Crystal  Space group  Functional  Result
Tl₃AgS₂  C2/m  r2SCAN+rVV10  electron effective mass m* along a direction tilted 8° from the reciprocal axis a* 0.22 m_0; effective electron mass in the b direction 0.93 m_0; electron effective mass at 8° from the c axis 1.0 m_0
RbTcF₈  P4/nmm  r2SCAN  electron effective mass m_e* along the c direction 3.6 m_0
Tl₂Cu₂US₄  C2/m  r2SCAN  conduction-band effective mass at 8° from the a axis 2.4 m_0; effective electron mass in the b direction 3.1 m_0; electron effective mass m_e* at 8° from the (001) normal 5.4 m_0
FrFeI3  C2/c  r2SCAN+U+rVV10  effective mass of electrons along the crystallographic a axis 2.6 m_0; electron effective mass m_e* along the c direction 6.3 m_0; effective electron mass in the b direction 13 m_0